First-principles data

Crystal & Space group & System & observed & Method & Calculated band gap [eV] \\
\hline
triclinic F$_{2}$OTe & P1 & - & - & DD-r2SCANH & 5.64 \\
tetragonal F$_{4}$LaRb & P4/mmm & - & - & RS-DDH & 10.93 \\
B19 MoRh & - & ε_[010] = -1.2%, uniaxial & unstrained MoRh (phase not stated): band gap 0 eV (a metal, no gap) & HSE06 hybrid DFT & 0.00 \\
Lu2RuNi3 & R-3m & -1.2% biaxial strain in the (10-10) plane & - & GGA-PBEsol & 0.00 \\
orthorhombic Al$_{2}$NP & Pmn2$_{1}$ & - & - & PBEsol+D3 & 0.16 \\
cubic BGa$_{3}$N$_{4}$ & P$\bar{4}$3m & - & - & TPSS & 2.34 \\
Na2CdSe2 & P3m1 & on the lattice of Na2CdS2 & - & BLYP & 0.88 \\
monoclinic In$_{5}$P$_{4}$Sb & Cm & - & - & GW (G₀W₀@r2SCAN) & 0.77 \\